DFT results

With DFT-r2SCAN, we obtain for Au5GaBi (P4/mmm) a resistivity times mean free path along worst axis of 14.2 ×10⁻¹⁶ Ω m². Calculations on tetragonal SnPt4Y2Ge3 (P-4m2) with DFT-r2SCAN yield a resistivity times mean free path along worst axis of 15.2 ×10⁻¹⁶ Ω m². Calculations on HfTi2Ni3PdAs4 (Pm) with DFT-r2SCAN yield a resistivity times mean free path along worst axis of 172 ×10⁻¹⁶ Ω m². With DFT-r2SCAN, we obtain for tetragonal Zn2Ir4MgGe (P4/mmm) a resistivity times mean free path along worst axis of 13.8 ×10⁻¹⁶ Ω m². Calculations on monoclinic AuAg3Sr3 (C2/m) with DFT-r2SCAN yield a resistivity times mean free path along worst axis of 29.3 ×10⁻¹⁶ Ω m². With DFT-r2SCAN, we obtain for tetragonal GaAg9Mg2 (P4/mmm) a resistivity times mean free path along worst axis of 10.9 ×10⁻¹⁶ Ω m². Calculations on SmZn3 (Pnma) with DFT-r2SCAN yield a resistivity times mean free path along worst axis of 21.4 ×10⁻¹⁶ Ω m². Calculations on orthorhombic Al2GaNi5 (Cmmm) with DFT-r2SCAN yield a resistivity times mean free path along worst axis of 16.9 ×10⁻¹⁶ Ω m². Calculations on tetragonal IrRuCaSi2 (I-4m2) with DFT-r2SCAN yield a resistivity times mean free path along worst axis of 17.9 ×10⁻¹⁶ Ω m². Calculations on trigonal Bi4Au2Pd9 (P-3m1) with DFT-r2SCAN yield a resistivity times mean free path along worst axis of 32.0 ×10⁻¹⁶ Ω m². With r²SCAN+rVV10, we obtain for Tb10B2Br15 (P-1) a resistivity times mean free path along worst axis of 194 ×10⁻¹⁶ Ω m². Calculations on V5MnRu6 (Cmmm) with DFT-r2SCAN yield a resistivity times mean free path along worst axis of 14.2 ×10⁻¹⁶ Ω m² and a spin polarisation of current of -17 %. With DFT-r2SCAN, we obtain for trigonal BiZrHfP (P-3m1) a resistivity times mean free path along worst axis of 52.2 ×10⁻¹⁶ Ω m². With DFT-r2SCAN, we obtain for tetragonal Pt6NbY (P4/mmm) a resistivity times mean free path along worst axis of 87.6 ×10⁻¹⁶ Ω m². Calculations on hexagonal Co2SbTe2 (P6_3/mmc) with r²SCAN+rVV10 yield a resistivity times mean free path along worst axis of 42.6 ×10⁻¹⁶ Ω m². Calculations on rhombohedral Ni8MnMg3 (R3m) with DFT-r2SCAN yield a resistivity times mean free path along worst axis of 13.5 ×10⁻¹⁶ Ω m² and a spin polarisation of current of 59 %.